Simulation summary

With DFT (r2SCAN), we obtain for Cd₂MgSeTe₂ in P3m1 a calculated band gap of 1.0 eV.
Calculations on Y₂ScInN₄ in Cmmm (+2.4% (001) biaxial strain) with PBE0 yield a calculated band gap of 2.4 eV.
Calculations on V₅Mo in P3̄m1 (+2.4% biaxial strain in (0001), no Poisson relaxation) with DFT-PBEsol yield a calculated band gap of 0.0 eV.
Calculations on BaCd₃Se₄ in P6₃/mmc with TASK yield a calculated band gap of 1.6 eV.